crystal	symmetry	functional	calculated electronic band gap [eV]
monoclinic C₁₈H₁₀F₂N₂	P2₁/c	rVV10	2.00